Calculations on a silicon dangling bond with back bonds to two oxygen atoms and one silicon atom near the interface of SiO2 with Si0.75Ge0.25(110) strained to match the silicon lattice (1.4 Å into the amorphous SiO2 from interface 1, total charge 0, reaction: Si-F + H2O → Si-OH + HF) with hybrid DFT (HSE06) (remark: one path at one site in one model; an end point may not be fully relaxed; not checked against measurements) yield an energy at the top of the reaction barrier, taking the isolated uncharged passivated site plus H2O in vacuum as zero of 1.28 eV and a final-state energy relative to the isolated neutral passivated site and gas-phase H2O of 0.31 eV.